First-principles data

compound	symmetry	theory	elastic constant (C44) [GPa]	elastic constant (C55) [GPa]	elastic constant (C66) [GPa]
La3AgO	Cmcm	r²SCAN+rVV10	17.0	24.5	14.0